DFT results

| Formula | Symmetry | Functional | Result |
|---|---|---|---|
| cubic ScNbRu<sub>2</sub> | Fm-3m | r2SCAN meta-GGA | magnetic moment 0.00 μB/atom |
| orthorhombic GaCl | Cmcm | r2SCAN, of the electrons alone, at long wavelengths | birefringence 0.286; refractive index 2.569 |
| cubic CaY<sub>3</sub>Si | Pm-3m | GGA-PBE | formation energy -0.12 eV/atom |
| AgCdI3 | R-3 | HSE06 hybrid DFT | volume 38.5 Å³/atom |